{"formula": "Ba2Ga", "sg": "I4/mmm", "xc": "r2SCAN+rVV10", "absolute value of eQV_zz/h at the gallium nucleus [MHz]": 5.70, "max. NQR freq. (Ga) [MHz]": 2.85}